formula; space group; system; theory; remark; result; experiment
Sr2CuNiCoFeN4; P2; -; DFT (r2SCAN); -; total magnetic moment per atom 0.0 Bohr magnetons per atom; -
chalcopyrite ZnGeSb2; I-42d; -; DFT (r2SCAN); -; enthalpy of formation -0.1 eV atom⁻¹; -
Co6SiP2; I4/mmm; -; r2SCAN+rVV10; -; enthalpy of formation -0.3 eV atom⁻¹; -
Co3Ni4Pt; P4/mmm; (201) facet; DFT (r2SCAN); -; surface energy 2.0 J/m^2; -
ZnBe2Te3; Imm2; -; r2SCAN+rVV10; -; total magnetic moment per atom 0.0 Bohr magnetons per atom; -
GeIrO3; P-1; -; DFT (r2SCAN); the magnetic order is undecided; total magnetic moment per atom 0.0 Bohr magnetons per atom; -
Th2N2Se; P-3m1; (01-11) facet; DFT (r2SCAN); -; surface energy 0.8 J/m^2; -
SO (sulfur monoxide); P-1; -; r2SCAN+rVV10; -; V/N 20 Å³/atom; -
TiTa2O7; P-1; -; r2SCAN+rVV10; -; total magnetic moment per atom 0.0 Bohr magnetons per atom; -
Ca2Al2O5 (dicalcium aluminate); Ima2; -; DFT (r2SCAN); -; enthalpy of formation -3.3 eV atom⁻¹; Ca2Al2O5 (phase not stated): formation enthalpy = -704 kcal/mol (298 K)
Ba3TeS2; Pnma; compare: mixture; DFT (PBEsol); -; "volume calculated with the PBEsol functional 34.92 Å³/atom; energy of formation ΔEf (GGA-PBEsol) -1.994 eV atom⁻¹"; -
PmP2O6Br; C2/m; -; r2SCAN+rVV10; -; ρ 4.13 g/cm³; -
ZrGe2; Cmcm; -; DFT (r2SCAN); -; enthalpy of formation -0.6 eV atom⁻¹; -
HgNi3O4; P-3m1; (01-12) facet; r2SCAN+U; -; ionization potential 5.1 eV; -
GeV2Se5; P21/m; -; r2SCAN+rVV10; -; "largest atomic magnetic moment 1.83 μB; saturation magnetic polarisation Js 0.00 T; FM stabilisation energy against the most favourable competing order -1 meV per magnetic atom"; -
Sr3La2As4; Cmcm; -; DFT (r2SCAN); -; enthalpy of formation -1.5 eV atom⁻¹; -
CsTlMnCl6; F-43m; -; hybrid DFT (HSE06); -; total magnetic moment per atom 0.0 Bohr magnetons per atom; -
ScGaO; I4/mmm; -; DFT (r2SCAN); -; total magnetic moment per atom 0.0 Bohr magnetons per atom; -
Co2PdBi; Pmc21; -; r2SCAN+rVV10; the magnetic order is undecided; "largest atomic magnetic moment 1.98 μB; saturation magnetic polarisation Js 0.65 T; magnitude of the spin polarization at the Fermi level 42 %; FM stabilisation energy against the most favourable competing order 0.0 meV per magnetic atom"; -
MoRu7; P-6m2; -; DFT (r2SCAN); -; total magnetic moment per atom 0.0 Bohr magnetons per atom; -
Be3WMo2N6; P63cm; -; DFT (r2SCAN); -; V/N 9 Å³/atom; -
AgMnSbO4F2; P-1; -; r2SCAN+U+rVV10; -; ρ 6.18 g/cm³; -
CaCu2MnTc4O12; Immm; -; r2SCAN+U+rVV10; -; "magnetization allowing for noncollinear spins 0.14 T; net magnetic moment per magnetic atom with unconstrained spin directions 0.35 μB"; -
cubic diamond (carbon); -; -; DFT (r2SCAN); -; enthalpy of formation 0.1 eV atom⁻¹; formation enthalpy = 1.895 kJ/mol (diamond, 298 K)